Within r²SCAN+D3(BJ)-ATM, rhombohedral ordered Cd₀.₅Zn₀.₅Se in #160 is found to have a bulk modulus of 59 GPa.
Sb in Pm-3m (started as R-3m) was studied in PBE+D3(BJ), where its bulk modulus equals 64 GPa. Experiment gives Sb (trigonal, R-3m) a bulk modulus of 38.7 GPa (single crystal, 298 K, Reuss value from single-crystal elastic constants).
RuCo2NiSi8 in C2/m was studied in GFN1-xTB (tight binding), where its bulk modulus equals 136 GPa.
trigonal Ga₄PAsSb₂ in #156 was studied in PBEsol, where its bulk modulus equals 60 GPa.
hexagonal NbVCP in #187 was studied in PET-MAD-S 1.6 (machine-learned potential), where its bulk modulus equals 222 GPa.
Within PET-OMAD-S (machine-learned potential), monoclinic Bi₂Sn₄Cu₅Au in #8 is found to have a bulk modulus of 83 GPa.
Within MACE-MPA-0 (machine-learned potential), monoclinic Hf₂SiN₄ in #9 is found to have a bulk modulus of 149 GPa.
Pb3Si3WO12 in R3 was studied in CHGNet 0.3.0 (machine-learned potential), where its bulk modulus equals 44 GPa.